The reaction N-H* + HfCl4 → N-HfCl3* + HCl on a-Si3N4 with 4.3 F/nm² and 4.3 NH/nm² (1.16 nm² supercell, gas pressure 10 Pa) was studied in transition-state theory on optB88-vdW//r²SCAN+rVV10 (remark: not checked against measurements; its edge-sharing tetrahedra may be unusually reactive; one patch of a glass that a learned potential made; the slab has a lower form; with estimated vibrations), where its Arrhenius activation energy for product desorption into the gas phase at 250 °C equals 0.35 eV and its common logarithm of k_des in s⁻¹ for the volatile product at 250 °C equals 11.5.
Within transition-state theory on r²SCAN+rVV10, the reaction O-H* + SiMe3(NMe2) → O-SiMe3* + HNMe2 (SiMe3(NMe2) = (dimethylamino)trimethylsilane) on a-InGaZnO4 with an OH site density of 6.9 sites/nm² (1.16 nm² supercell, gas pressure 10 Pa) (remark: not checked against measurements; one patch of a glass that a learned potential made; the slab has a lower form) is found to have an Arrhenius activation energy for product desorption into the gas phase at 250 °C of 0.46 eV, a log10 of the attempt frequency for desorption of the volatile product in s⁻¹ at 250 °C of 15.9 and a common logarithm of k_des in s⁻¹ for the volatile product at 250 °C of 11.4.
The reaction O-H* + HfCl4 → O-HfCl3* + HCl on 4H-SiC(0001) with each outermost Si atom capped by a single OH (0.98 nm² supercell, gas pressure 10 Pa) was studied in transition-state theory on r²SCAN+rVV10 (remark: not checked against measurements; on the hexagonally stacked one of this polytype's two terraces; with estimated vibrations), where its Arrhenius activation energy for product desorption into the gas phase at 250 °C equals 0.31 eV, its log10 of the attempt frequency for desorption of the volatile product in s⁻¹ at 250 °C equals 14.6 and its common logarithm of k_des in s⁻¹ for the volatile product at 250 °C equals 11.7.
Within transition-state theory on r²SCAN+rVV10, the reaction OH* + AcOH → OAc* + H2O (AcOH = acetic acid) on TiN(111), with a full layer of O in the places of the next N, and H on one O in three (0.93 nm² cell, gas at 10 Pa) (remark: not checked against measurements) is found to have an Arrhenius activation energy for product desorption into the gas phase at 250 °C of 0.72 eV, a log10 of the attempt frequency for desorption of the volatile product in s⁻¹ at 250 °C of 15.6 and a common logarithm of k_des in s⁻¹ for the volatile product at 250 °C of 8.6.
The reaction O-H* + Mo(MeCp)(CO)2(NO) → O-Mo(CO)2(NO)* + MeCpH (Mo(MeCp)(CO)2(NO) = dicarbonyl(methylcyclopentadienyl)(nitrosyl)molybdenum) on a-Al2O3 with an OH site density of 7.2 sites/nm² (1.11 nm² supercell, gas pressure 10 Pa) was studied in transition-state theory on ωB97M-V//r²SCAN+rVV10 (remark: not checked against measurements; one patch of a glass that a learned potential made; the slab has a lower form; with estimated vibrations), where its Arrhenius activation energy for product desorption into the gas phase at 250 °C equals 0.80 eV and its common logarithm of k_des in s⁻¹ for the volatile product at 250 °C equals 10.0.
The reaction O-H* + HfCpCl3 → O-Hf(C5H5)Cl2* + HCl (HfCpCl3 = trichloro(cyclopentadienyl)hafnium) on a-Ta2O5 with an OH site density of 4.7 sites/nm² (1.27 nm² supercell, gas pressure 10 Pa) was studied in transition-state theory on r²SCAN+rVV10 (remark: not checked against measurements; one patch of a glass that a learned potential made; other bonds change too; the slab has a lower form; with estimated vibrations), where its Arrhenius activation energy for product desorption into the gas phase at 250 °C equals 0.54 eV, its log10 of the attempt frequency for desorption of the volatile product in s⁻¹ at 250 °C equals 16.0 and its common logarithm of k_des in s⁻¹ for the volatile product at 250 °C equals 10.9.
The reaction [C6H6N]* + Hf(MeCp)2Me(OMe) → Me* + [C6H6N]Hf(MeCp)2(OMe) (Hf(MeCp)2Me(OMe) = methoxo(methyl)bis(methylcyclopentadienyl)hafnium) at a full inhibitor layer of aniline (bound by aniline → C6H6N* + ½ H2; 5.4 per nm²), less one molecule per cell, on bare Cu(111) (1.48 nm² cell, gas at 10 Pa) was studied in transition-state theory on r²SCAN+rVV10 (remark: not checked against measurements; a surface atom is drawn up, over an unknown barrier; the separated products may be too high; with estimated vibrations), where its Arrhenius activation energy for product desorption into the gas phase at 250 °C equals 0.91 eV, its log10 of the attempt frequency for desorption of the volatile product in s⁻¹ at 250 °C equals 19.6 and its common logarithm of k_des in s⁻¹ for the volatile product at 250 °C equals 10.9.
Within transition-state theory on ωB97M-V//r²SCAN+rVV10, the reaction C4H12NOSi* + H* → C4H13NOSi at a full inhibitor layer of bis(dimethylamino)dimethylsilane (bound by SiMe2(NMe2)2 + H* → SiC4H12N* + C2H7N; 2.1 per nm²) on amorphous SiO2 with 4.1 OH per nm² (1.45 nm² cell) (remark: r2SCAN+rVV10 missed its lab check on layers' densities and losses; one patch of a glass that a learned potential made; the adsorbed product is no minimum; the slab has a lower form) is found to have an Arrhenius activation energy for product desorption into the gas phase at 250 °C of 0.60 eV and a common logarithm of k_des in s⁻¹ for the volatile product at 250 °C of 12.1.
The reaction O-H* + HfI4 → O-HfI3* + HI at a full inhibitor layer of butanethiol (bound by BuSH + OH* → C4H9S* + H2O; 3.3 per nm²), less one molecule per cell, on a-HfO2 with an OH site density of 6.7 sites/nm² (1.19 nm² supercell, gas pressure 10 Pa) was studied in transition-state theory on optB88-vdW//r²SCAN+rVV10 (remark: not checked against measurements; one patch of a glass that a learned potential made; the separated products may be too high; with estimated vibrations), where its Arrhenius activation energy for product desorption into the gas phase at 250 °C equals 0.48 eV and its common logarithm of k_des in s⁻¹ for the volatile product at 250 °C equals 10.9.
Within transition-state theory on optB88-vdW//r²SCAN+rVV10, the reaction OH* + BuSH → SBu* + H2O (BuSH = butanethiol) on hydroxylated m-ZrO2(-111) with 4.5 bridging OH/nm² (1.33 nm² supercell, gas pressure 10 Pa) (remark: not checked against measurements) is found to have an Arrhenius activation energy for product desorption into the gas phase at 250 °C of 0.99 eV and a common logarithm of k_des in s⁻¹ for the volatile product at 250 °C of 6.9.
The reaction N-H* + MoOF4 → N-MoOF3* + HF on AlN(0001) surface terminated by NH2 on three quarters of the top Al and by NH3 on the remaining quarter (1.00 nm² supercell, gas pressure 10 Pa) was studied in transition-state theory on ωB97M-V//r²SCAN+rVV10 (remark: not checked against measurements; other bonds change too; the polar slab has an unscreened field; with estimated vibrations), where its Arrhenius activation energy for product desorption into the gas phase at 250 °C equals 0.59 eV and its common logarithm of k_des in s⁻¹ for the volatile product at 250 °C equals 9.6.
Within transition-state theory on r²SCAN+rVV10, the reaction [C2H5O]* + Ru(dmbd)(CO)3 → [C2H5O]Ru(dmbd)(CO)2* + CO (Ru(dmbd)(CO)3 = tricarbonyl(2,3-dimethylbutadiene)ruthenium) at a full inhibitor layer of ethanol (bound by EtOH → C2H5O* + ½ H2; 5.7 per nm²), less one molecule per cell, on bare Ru(0001) surface (1.57 nm² supercell, gas pressure 10 Pa) (remark: not checked against measurements; with estimated vibrations) is found to have an Arrhenius activation energy for product desorption into the gas phase at 250 °C of 1.28 eV, a log10 of the attempt frequency for desorption of the volatile product in s⁻¹ at 250 °C of 15.0 and a common logarithm of k_des in s⁻¹ for the volatile product at 250 °C of 2.7.
The reaction O-[C3H9Si]* + Ru(EtCp)2 → O-Ru(EtCp)* + [C3H9Si]EtCp (Ru(EtCp)2 = bis(ethylcyclopentadienyl)ruthenium) at a full inhibitor layer of (dimethylamino)trimethylsilane (bound by SiMe3(NMe2) + H* → SiC3H9* + C2H7N; 3.4 per nm²) on a-TiO2 with an OH site density of 4.1 sites/nm² (1.46 nm² supercell, gas pressure 10 Pa) was studied in transition-state theory on HSE06-D3(BJ)//r²SCAN+rVV10 (remark: not checked against measurements; one patch of a glass that a learned potential made; with estimated vibrations), where its Arrhenius activation energy for product desorption into the gas phase at 250 °C equals 0.83 eV and its common logarithm of k_des in s⁻¹ for the volatile product at 250 °C equals 10.1.
Within transition-state theory on r²SCAN+rVV10, the reaction C2H5S* + H2 → C2H6S + H* at a full inhibitor layer of diethyl sulfide (bound by Et2S → C2H5S* + C2H5*; 2.6 per nm²) on bare Mo(110) surface (1.54 nm² supercell, gas pressure 10 Pa) (remark: this method missed its lab check on layers' densities and losses; the reference surface relaxed to a lower form) is found to have an Arrhenius activation energy for product desorption into the gas phase at 250 °C of 1.52 eV, a log10 of the attempt frequency for desorption of the volatile product in s⁻¹ at 250 °C of 18.0 and a common logarithm of k_des in s⁻¹ for the volatile product at 250 °C of 3.4.
The reaction OH* + H2 → H* + H2O on disordered RuO2 layer on Ru(0001), with 3.8 OH per nm² (a model of ruthenium's native oxide) (1.57 nm² supercell, gas pressure 10 Pa) was studied in transition-state theory on r²SCAN+rVV10 (remark: not checked against measurements; one patch of a glass that a learned potential made), where its Arrhenius activation energy for product desorption into the gas phase at 250 °C equals 1.17 eV, its log10 of the attempt frequency for desorption of the volatile product in s⁻¹ at 250 °C equals 16.9 and its common logarithm of k_des in s⁻¹ for the volatile product at 250 °C equals 5.6.
Within transition-state theory on rev-vdW-DF2//r²SCAN+rVV10, the reaction C6H9* + H2 → hexyne + H* at a full inhibitor layer of 3-hexyne (bound by hexyne → C6H9* + ½ H2; 3.4 per nm²) on bare W(110) surface (1.48 nm² supercell, gas pressure 10 Pa) (remark: r2SCAN+rVV10 missed its lab check on layers' densities and losses) is found to have an Arrhenius activation energy for product desorption into the gas phase at 250 °C of 3.69 eV and a common logarithm of k_des in s⁻¹ for the volatile product at 250 °C of -14.9.